[DFT (r2SCAN)] ScHo₃O₆(0001) slab (R3̄): specific surface energy = 1.5 J m⁻²
[Ziman's formula (on r²SCAN's electron-phonon coupling, with PBEsol's spin-orbit correction)] IrCsP (P4/nmm): r2SCAN phonon-limited temperature coefficient of resistivity α at 300 K with any correction for spin-orbit coupling = 0.378 % per K
[phonons at Γ and the response to a field (r²SCAN)] PbCu2O2 (C2/c): static dielectric constant εs (AMSET input) = 16.6, effective polar optical phonon energy = 22 meV
[Meep, on PBEsol] ScCu4Hg (F-43m), gap: HSE06, wavelength: 365, period: 100, width: 30, height: 150: wire-grid polarizer extinction ratio at 365 nm = 26.2 dB, wire-grid polarizer transmittance at 365 nm = 66 %
[DFT (r2SCAN)] Cd₃Th (P6₃/mmc): compression modulus = 73 GPa
[r²SCAN+rVV10] Bi₂AsSe (R3̄m): elastic shear modulus = 14 GPa, Young's modulus of elasticity = 38 GPa
[hybrid DFT (HSE06)] ZnCdMg₂S₄ (I4̄2m): theoretical direct band gap = 3.44 eV, bandgap calculated with spin–orbit coupling (SOC) = 3.41 eV, crystal density = 3.25 g/cm^3, formation energy ΔEcp relative to the most competing phases = 16 meV/atom
[r²SCAN+rVV10] K₂CN₂ (C2/m): net spin moment = 0.0 μB per atom
[DFT (r2SCAN)] antifluorite Mg₂C: heat of formation = 0.2 eV/atom
[hybrid DFT (HSE06)] delafossite CuFeO2 (R-3m): theoretical energy gap = 1.6 eV [expt.: band gap 1.5 eV (delafossite, indirect, approximate)]
[r²SCAN+U with independent particles and r²SCAN+U's gap, where absorption reaches 1 per μm] FeMnO₃ (Ibca), gap: own, wavelength: 614, thickness: 200 (remark: 0.34 eV above the gap): optical absorption edge taken at α = 1 μm⁻¹ = 1.67 eV
[Ziman's formula (on r²SCAN's electron-phonon coupling, with PBEsol's spin-orbit correction)] CoTa₂ (I4/mcm): r2SCAN phonon-limited temperature coefficient of resistivity α at 300 K with any correction for spin-orbit coupling = 0.360 % per K
[r²SCAN+U+rVV10] FeBrCl (Cmc2₁): V/N = 24 Å³ per atom
[DFT (r2SCAN)] InScS₃ (Fddd): V/N = 22 Å³ per atom
[r²SCAN+U] TiCrLiO₄ (P4₃22): crystal density = 3.94 g/cm^3, formation energy ΔEcp relative to the most competing phases = -10 meV/atom
[Meep, on r²SCAN+U with the gap of HSE06] TaTiCrO₆ (P4₂nm): wire-grid polarizer extinction ratio at 365 nm = 0.4 dB, wire-grid polarizer transmittance at 365 nm = 96 %
[r²SCAN+U] Fe₇Li₅O₁₂ (C2): largest atom-resolved magnetic moment = 3.94 μ_B, μ0M = 0.00 T, energy of the lowest non-ferromagnetic order relative to the ferromagnetic state = -126 meV per magnetic atom
[DFT (r2SCAN)] Ga₄CdAs₄S (R3m): compression modulus = 70 GPa
[DFT (r2SCAN)] WTh₃N₆(110) slab (Cmc2₁): specific surface energy = 1.0 J m⁻²
[DD-RSH-CAM with spin-orbit coupling] HfBa₄As₄ (P4₂/nmc): theoretical bandgap difference (lowest direct − fundamental, DD-RSH-CAM) = 0.02 eV
[G0W0@r²SCAN (with r²SCAN's spin-orbit coupling added)] SnMgAsP (I2₁2₁2₁): theoretical direct bandgap Eg,dir (G0W0 with SOC) = 1.79 eV, theoretical difference between the direct and fundamental band gaps (G0W0+SOC) = 0.00 eV
[DFT (r2SCAN)] Zn₅Nd₆ (Immm): compression modulus = 48 GPa
[r²SCAN+rVV10] BiLa₃O(211) slab (Pm3̄m): specific surface energy = 1.0 J m⁻²
[DFT (r2SCAN)] TeO₂ (P2₁2₁2₁): theoretical EP at the smallest direct gap = 1.30 eV